Simulation summary

PBEsol+DMFT predicts that Co substituting for Cu in Cu2MnGeSe4 in I-42m (1 in 8) has a largest screened d-shell local moment in the paramagnetic phase of 4.343 Bohr magnetons and a largest equal-time local magnetic moment of any d shell of 4.399 Bohr magnetons.